We ran HISS on Sc2LaNS2 (P-3m1) and found that its DOS near E_F (about ±0.2 eV) is 0.238 states/eV per atom.

We ran rev-vdW-DF2 on RuY2Si (Amm2) and found that its DOS near E_F (about ±0.2 eV) is 0.592 states/eV per atom and its mean Fermi speed is 3.154 10⁵ m/s.